First-principles data

CoO2Pd delafossite(11-20) (film thickness 8.6 Å) was studied in DFT (PBEsol), where its DOS within ~0.2 eV of E_F equals 0.622 states/eV per atom.
Mg3ZnO4 [Cmmm] was studied in r2SCAN meta-GGA, where its calculated largest spacing between adjacent energy levels near the Fermi level equals 4.210 eV and its calculated energy gap between occupied and unoccupied states equals 4.210 eV.